Calculated properties

formula	space group	system	method	remark	result
Mo(110)-(2×1) with 0.5 ML of O in threefold hollow sites	-	C atom (in C6H8Ru; bonded to H, 2 C and Ru; one of 4 alike) of reacted (benzene)(1,3-cyclohexadiene)ruthenium (split into C6H8Ru (on Mo and O) and C6H6 (with no bond to the surface)), coverage 0.89 per nm²	r2SCAN ΔSCF on r2SCAN+rVV10 geometries	not checked against measurements; other products may be lower	core-level C 1s binding-energy shift (relative to C bonded to H, 2 C and Ru in gaseous Ru(C6H6)(chd), 1.42, 1.43 and 2.13 Å from its heavy neighbours, after adding the adsorbate-free surface's work function) -0.34 eV; initial-state part of the C 1s shift (relative to C bonded to H, 2 C and Ru in gaseous Ru(C6H6)(chd), 1.42, 1.43 and 2.13 Å from its heavy neighbours, after adding the adsorbate-free surface's work function) 1.70 eV; final-state (screening) part of the C 1s shift (relative to C bonded to H, 2 C and Ru in gaseous Ru(C6H6)(chd), 1.42, 1.43 and 2.13 Å from its heavy neighbours, after adding the adsorbate-free surface's work function) -2.04 eV
gaseous NbF⁻	-	quartet, anion of: niobium monofluoride	B2GP-PLYP-D3(BJ)//ωB97X-D3(BJ)	a ground state's spin is unsure	electronic energy of the sextet relative to the quartet 0.29 eV
wurtzite AlN co-doped with Ca (25% of cation sites) and Ge (25% of cation sites)	-	stress-free, one quasi-random Al24Ca12Ge12N48 cell	HSE06	-	longitudinal sound speed along c at open circuit 8.44 km/s
gas-phase reaction AgCl(N2) → AgCl + N2	-	-	ωB97M-V//PBE0-D3(BJ)	not checked against measurements	bond dissociation enthalpy at 298 K 41.1 kJ/mol; Gibbs energy of reaction at 298 K and 1 bar 3 kJ/mol; Gibbs energy of reaction at 500 K and 1 bar -24 kJ/mol; Gibbs energy of reaction at 700 K and 1 bar -51 kJ/mol
amorphous InGaZnO4 (cooled at 270 K/ps)	-	O atom (bonded to 1 In, 1 Ga and 2 Zn; 3.17 Å from the defect) at an O vacancy holding one H (charge +1; as H on metal; the missing O was bonded to 1 In, 1 Ga and 2 Zn; nearest metals Ga at 1.9 Å, Zn at 2.0 Å, In at 2.1 Å, Zn at 2.6 Å and Ga at 3.5 Å)	LAK on r2SCAN geometries	such values missed their lab check; a learned potential made the glass	quadrupole coupling C_Q of ¹⁷O 2.56 MHz
the gas-phase dissociative electron attachment e⁻ + PCl2(SH) → PCl(SH) + Cl⁻	-	-	PBE0-D3(BJ)//ωB97X-D3(BJ)	not checked against measurements	thermochemical threshold energy at 0 K -0.30 eV
Si-Si cleavage by OH⁻(aq) in SiGe modeled as the SiH(GeH3)(SiH3)-SiH3 cluster	-	3 further explicit waters, etchant at 1 mol/L, associative path	LC-ωPBE-D3(BJ)/SMD//B3LYP-D4	this method missed its lab check	Gibbs energy barrier at 25 °C (largest rise from the reactants or any minimum reached first) 81.0 kJ/mol; log10 of the Eyring rate per bond in s⁻¹ (25 °C, 1 mol/L of etchant) -1.4
HgPbSr	P63mc	r2SCAN structure	r2SCAN + spin-orbit coupling + Boltzmann transport with a constant mean free path	the same calculation in r2SCAN missed its lab check	apparent carrier density from the size of the mean Hall coefficient at 295 K 0.104 ×10²² cm⁻³; Hall mobility at 295 K per nm of mean free path 7.31 cm²/(V s)
splitting of chemisorbed AlH(CH3)Br into adsorbed AlH(CH3) and a bromine adatom on Al-terminated Al3Ti(110)	-	-	r2SCAN+rVV10//rev-vdW-DF2	this method puts whole depositions too far uphill	reaction energy (each species adsorbed separately) 0.16 eV
gas-phase reaction SiMe2(NMe2)2 + NH3 → SiMe2(NH2)(NMe2) + HNMe2	-	-	CCSD(T)//PBE0-D3(BJ)	not checked against measurements; the barrier from the reactants' complex may be much higher	activation enthalpy at 298 K (one step, from separated reactants) 135.2 kJ/mol
gaseous InH3(PH3)	-	-	PBE0-D3(BJ)	-	In-H distance (centre to ligand) 1.732 Å; In-P distance (centre to ligand) 2.784 Å; intrinsic atomic orbital charge on the central In 0.30 e; Bader charge on the central In 1.04 e
gaseous HfCp(NH2)3⁻	-	doublet, anion of: triamido(cyclopentadienyl)hafnium	ωB97X-D3(BJ)	the ion is at best metastable	Hirshfeld charge on the Hf atom 0.38 e; Hirshfeld charge on the cyclopentadienyl ligand -0.42 e; least positive Hirshfeld charge on one amido ligand -0.34 e; most positive Hirshfeld charge on one amido ligand -0.31 e; Hirshfeld spin population on the Hf atom 0.70; Hirshfeld spin population on the cyclopentadienyl ligand 0.18
AlH2(Me-amd)* → AlH2* + Me-amd* over Ni(111)	-	Me-amd: N,N'-dimethylacetamidinate	harmonic transition-state theory on rev-vdW-DF2	this method missed its lab check on barriers; a reactant or product has no intact minimum; further bonds break past the saddle	log10 of the forward rate constant in s⁻¹ (200 °C) 4.6; log10 of the forward rate constant in s⁻¹ (300 °C) 6.1; log10 of the forward rate constant in s⁻¹ (400 °C) 7.1; log10 of the reaction probability per collision from the gas (300 °C) 0.0
monoclinic Ga2O3	-	tungsten incorporated on the gallium sublattice, charge +2, spin 1/2, on the Ga site with 6 O at a mean 2.00 Å, about Cs symmetry, nucleus: W with 6 O at 1.91 to 2.07 Å, part of the defect and with the most spin	PBEsol on HSE06 geometries	transition-metal guests' couplings missed their lab check; much of the isotropic part may be the PAW potential's error; the PAW potential made test molecules' isotropic parts too large; the orbital term is left out, and may be large; the isotropic part lacks core polarization	isotropic ¹⁸³W hyperfine coupling a -65.7 MHz
elementary step N2O* → NO* + N* on EtCp-covered Ru(0001) (1.9 EtCp nm⁻²)	-	1.59 nm² cell	harmonic transition-state theory on RPBE//rev-vdW-DF2	-	log10 of the forward rate constant in s⁻¹ (200 °C) 11.7; log10 of the forward rate constant in s⁻¹ (300 °C) 11.9; log10 of the forward rate constant in s⁻¹ (400 °C) 12.1; log10 of the backward rate constant in s⁻¹ (300 °C, per site at unit coverages) -11.1; log10 of the reaction probability per collision from the gas (300 °C, if the layer doesn't block it) -4.1
polar orthorhombic (space group No. 29) Hf0.5Zr0.5O2 co-substituted with La (6.25% of cation sites) and Sc (6.25% of cation sites) plus compensating O-site vacancies (3.12% of O sites)	-	stress-free, one quasi-random Hf14Zr14La2Sc2O62 cell, single domain, axis 1 the long one and 3 along the polarization as counted from fluorite	PBEsol	not checked against measurements; the polar phase is strongly distorted	elastic constant C44 66 GPa; elastic constant C55 53 GPa; elastic constant C66 85 GPa
amorphous multicomponent oxide with In, Ga and Zn cations in a mole ratio of 5:1:3	-	O atom (bonded to 1 In, 1 Ga and 2 Zn; 2.81 Å from the defect) at interstitial H (charge -1; as H on metal; nearest metals Zn at 1.7 Å, In at 1.8 Å, Zn at 2.6 Å, Zn at 3.1 Å and Ga at 3.2 Å)	r2SCAN	such values missed their lab check; a learned potential made the glass; usually not the lowest form at this charge	quadrupole coupling C_Q of ¹⁷O -2.61 MHz; field-gradient asymmetry η 0.40
clean RuAl(110) slab	-	surface Al atom (bonded to 6 Ru and 3 Al, and to F and C of the adsorbate; 0.1 Å above the adsorbate-free surface's top heavy atom) beside reacted CF (split into C (on Al and Ru) and F (on Al and Ru)), coverage 1.00 per nm²	r2SCAN on r2SCAN+rVV10 geometries	other products may be lower	Bader charge of Al (ground state) 2.10 e; Bader charge of Al (with the core hole, counting its charge) 1.04 e
a single Ru adatom on Si(111), with one Cl on each top Si atom	-	-	r2SCAN+rVV10	this method missed its lab check on barriers; the adatom is metastable, as it's lower once it enters or rearranges the surface; it may sink or react before it hops; it lies within the top layers, so is no ordinary adatom; may depend on the cell and k-mesh; assumes that the spin changes freely along the path	hopping diffusion barrier in the easiest direction 0.901 eV
m-HfO2	-	silver interstitial, charge +1, atom: Hf with 7 O at 2.07 to 2.24 Å and 1 Ag at 2.65 Å, 2.6 Å from the defect	PBEsol ΔSCF on r2SCAN geometries	such values missed their lab check, which had only other elements; the frozen core may make Hf's shifts 10 to 20% too large	core-level Hf 4f binding-energy shift (relative to the perfect crystal) 0.25 eV
CH3CHCH2 adsorbed on W(110)	-	-	detailed balance with unit sticking on optB88-vdW//rev-vdW-DF2	the same calculation in rev-vdW-DF2 missed its lab check on binding energies	log10 of the desorption rate constant in s⁻¹ (200 °C) -0.2; log10 of the desorption rate constant in s⁻¹ (300 °C) 2.9; log10 of the desorption rate constant in s⁻¹ (400 °C) 5.1
wurtzite-type Al0.75Sc0.25N containing Zr at 6.25% of cation sites and charge-balancing cation vacancies at 2.08% of cation sites	-	(0001) film at -2% biaxial strain, one quasi-random Al32Sc12Zr3N48 cell, single domain	PBEsol	the same calculation in r2SCAN+rVV10 missed its lab check	piezoelectric constant d33,f of a clamped film (along its normal) 10.88 pm/V
β-phase Ga2O3 (C2/m) at a doping level of 1.6×10²¹ cm⁻³ (Ta substituting for 4.17% of the Ga atoms)	-	periodic array of neutral dopants, site beside 6 O, at the undoped r2SCAN lattice, no spin-orbit coupling	LAK on r2SCAN geometries	the same calculation in HSE06 missed its lab check	Fermi level above the valence band edge 4.660 eV; rise of the absorption edge 1.428 eV; optical effective mass of the electrons 0.502 m_e; unscreened plasma energy 2.09 eV
bond scission of adsorbed NH2N that gives NHN* and H* on rhodium (111)	-	-	RPBE//rev-vdW-DF2	not checked against measurements	reaction energy (each species adsorbed separately) 0.16 eV
F added to a threefold-coordinated C atom (bonded to three Si) near the interface of SiO2 with the polar surfaces of 4H-SiC	-	1.0 Å into the 4H-SiC from interface 2, the C face, (000-1), of 4H-SiC against SiO2	r2SCAN	one site in one model; the site was built around H, so may be tight; a lower structure may be missing; not checked against measurements	binding energy (positive if bound) relative to a free F atom (charge 0 before and after) 3.85 eV; binding energy (positive if bound) relative to a free F atom (Fermi level at the VBM of 4H-SiC) 3.85 eV; binding energy (positive if bound) relative to a free F atom (Fermi level at mid-gap of 4H-SiC) 3.85 eV; binding energy (positive if bound) relative to a free F atom (Fermi level at the CBM of 4H-SiC) 2.62 eV
Ag single atom on pristine GaSe monolayer, free-standing	-	-	HSE06+rVV10 on r2SCAN+rVV10 geometries	the same calculation in r2SCAN+rVV10 missed its lab check	binding energy (at its deepest site, against the free atom, positive if bound) 0.53 eV; energy relative to the free atom (at the transition state for passing through) 0.79 eV
tetragonal (P42/nmc) ZrO2 with Y on 12.5% of the cation sites and compensating vacancies on 3.12% of the O sites	-	clamped to the polar phase's (111) plane at +2% biaxial strain, in its own lowest orientation, one quasi-random Zr28Y4O62 cell	r2SCAN+rVV10	not checked against measurements; the tetragonal cell is distorted, and is tetragonal only on average	shortest edge of the pseudocubic cell 5.176 Å; middle edge of the pseudocubic cell 5.177 Å; longest edge of the pseudocubic cell 5.204 Å
hydrogenated amorphous SiC with 42 atomic percent hydrogen (simulated as Si40C44H60)	-	one NH3 molecule	r2SCAN on r2SCAN+rVV10 geometries	not checked against measurements; the glass is a bond-switching model	solution energy at the lowest site (from the free gas, negative if bound, median over 5 cells) -0.13 eV
Al(111)/wz-Al0.67Sc0.33N(0001)/Al(111) heterostructure under short-circuit conditions	-	8 cation planes thick, ordered alloy with zigzag chains of the rarer cation, fcc Al strained to fit the film, abrupt single-domain model, with 1/3 N removed for each outermost cation at its top interface, polarized toward the top interface, planes counted from the interface that the polarization points away from	r2SCAN+rVV10	not checked against measurements; an electrode reconstructed	mean cation Bader charge in cation plane 7 2.19 e; mean cation Bader charge in cation plane 8 1.37 e
a-Si3N4 with 4.3 NH2/nm² and 4.3 NH/nm²	-	reaction N-H* + SiH2(NEt2)2 → N-SiH2(NEt2)* + HNEt2 (SiH2(NEt2)2 = bis(diethylamino)silane), 2.33 nm² cell, gas at 10 Pa	transition-state theory on ωB97M-V//r2SCAN+rVV10	r2SCAN+rVV10 missed its lab check on sticking probabilities; its edge-sharing tetrahedra may be unusually reactive; one patch of a glass that a learned potential made; the slab has a lower form	log10 of the net rate per site in s⁻¹, ignoring competing reactions (150 °C) -9.7; log10 of the net rate per site in s⁻¹, ignoring competing reactions (250 °C) -8.5; log10 of the net rate per site in s⁻¹, ignoring competing reactions (350 °C) -7.6; log10 of the net rate per site in s⁻¹, ignoring competing reactions (450 °C) -7.0
sinoite (N2OSi2)	-	phosphorus incorporated on the silicon sublattice, charge -2, spin 1/2, about C1 symmetry, nucleus: Si with 1 O at 1.63 Å and 3 N at 1.72 to 1.76 Å, 3.13 Å from the atom with the most spin	HSE06	this charge is never the stable one; the isotropic part lacks core polarization	principal ²⁹Si hyperfine value (smallest in size) -9.88 MHz; principal ²⁹Si hyperfine value (middle in size) -10.3 MHz; principal ²⁹Si hyperfine value (largest in size) -14.4 MHz
Ir	Fm-3m	random distribution of Al on the Ir sublattice, 2.9 per 100 lattice sites	PBEsol	-	root-mean-square displacement of the atoms from their lattice sites 0.01 Å; largest principal strain against the perfect crystal at equal volume (in any cell, uncertain by up to 2 points) 0.1 %